Calculated properties

Compound & Space group & Functional & Result \\
\hline
Sc2Sn3Br12 & P21/m & DFT-r2SCAN & mean atomic volume 35 Å³ per atom \\
Ir2CaSi2 & P4/nmm & DFT-r2SCAN & formation energy per atom -1.0 eV/atom \\